DFT results

Crystal  System  Theory  Remark  ⟨d_NN⟩ around W [Å]  W off-centering distance [Å]  Mean NN distance d_NN of the replaced atom (undoped host) [Å]
2H-MoSe2 (P63/mmc) substitutionally doped with tungsten to 6.7×10²⁰ cm⁻³ (4.17% of the molybdenum sites)  bulk layered crystal, ordered array of neutral dopants, lattice fixed at undoped r2SCAN+rVV10, site symmetry -6m2  r²SCAN+rVV10  not checked against measurements  2.529  0.00  2.530